First-principles data

- ZrTi2O (Cmmm): linear response in r2SCAN λ 0.33
- hafnium gallium carbide (Hf4GaC2) (P6_3/mmc): linear response in r2SCAN λ 0.34
- Sc4TiN5 (C2/m), spin-orbit: if heavy: linear response in r2SCAN λ 0.29
- Sr-Mg-Ga compound Sr3Mg7Ga4 (C2/m): linear response in r2SCAN λ 0.39
- yttrium thorium arsenide (Y4ThAs5) (I4/m): linear response in r2SCAN λ 0.16
- scandium titanium nitride (ScTiN2) (R-3m): linear response in r2SCAN λ 0.451
- Sc3SbTe2 (C2/c): linear response in r2SCAN λ 0.35
- scandium gallium sulfide (Sc4GaS3) (R-3m), spin-orbit: if heavy: linear response in r2SCAN λ 0.54
- fluorite-type CoSi2 (Fm-3m), spin-orbit: if heavy: linear response in r2SCAN λ 0.39
- scandium oxide (Sc5O7) (C2/m): linear response in r2SCAN λ 0.288
- KAgCd (Imm2): linear response in r2SCAN λ 0.30
- dysprosium hafnium boride (DyHfB4) (P6/mmm): linear response in r2SCAN λ 0.28
- scandium lead sulfide (Sc3PbS) (Cmcm): linear response in r2SCAN λ 0.57
- 9R Li: linear response in r2SCAN λ 0.37 [experimental value: Li (phase not stated): electron–phonon coupling constant 0.25 (point-contact (transport-like) lambda, free-electron model, point-contact spectroscopy)]
- lanthanum rhodium germanide (LaRhGe2) (Cmcm): linear response in r2SCAN λ 0.58
- praseodymium gallium selenide (Pr4GaSe3) (Pm-3m): linear response in r2SCAN λ 0.18